Computed values

rev-vdW-DF2//r²SCAN+rVV10 gives the reaction [C6H4FN]H* + Hf(NMe2)4 → [C6H4FN]Hf(NMe2)3* + HNMe2 (Hf(NMe2)4 = tetrakis(dimethylamido)hafnium) at a full inhibitor layer of FC6H4NH2 (bound by FC6H4NH2 + OH* → C6H5NF* + H2O; 3.3 per nm²) on a-HfO2 with a surface OH coverage of 6.7 per nm² (1.19 nm² cell) (remark: not checked against measurements; one patch of a glass that a learned potential made; other bonds change too) an energy of the adsorbed products relative to the separated reactants of 0.43 eV and a reaction energy to the fully separated products, referenced to the separated reactants of 0.32 eV.
rev-vdW-DF2//r²SCAN+rVV10 gives the reaction [C8H17S]* + Ru(EtCp)2 → EtCp* + [C8H17S]Ru(EtCp) (Ru(EtCp)2 = bis(ethylcyclopentadienyl)ruthenium) at a full inhibitor layer of 1-octanethiol (bound by OctSH → C8H17S* + ½ H2; 5.7 per nm²), less one molecule per cell, on clean Ru(0001) (1.57 nm² cell) (remark: not checked against measurements; the reference layer relaxed to a lower form) an energy of the adsorbed products relative to the separated reactants of 1.58 eV and a reaction energy to the fully separated products, referenced to the separated reactants of 2.82 eV.
RPBE//r²SCAN+rVV10 predicts that the reaction F* + HfCp(NMe2)3 → NMe2* + Hf(C5H5)F(NMe2)2 (HfCp(NMe2)3 = (cyclopentadienyl)tris(dimethylamido)hafnium) on TiN(111), with a full layer of F in the places of the next N (0.93 nm² cell) (remark: not checked against measurements) has an energy of the adsorbed products relative to the separated reactants of 1.54 eV, a reaction energy to the fully separated products, referenced to the separated reactants of 1.00 eV and a desorption energy of the gaseous by-product of -0.54 eV.